First-principles data

La7RhBr12 (R-3) by r2SCAN+rVV10 => NN La–Rh separation 2.84 Å, NN La–Br separation 3.03 Å
BaSr2BiN (P4/mmm) by r2SCAN+rVV10 => NN Sr–N separation 2.62 Å, NN Ba–N separation 2.73 Å, NN Ba–Bi separation 3.71 Å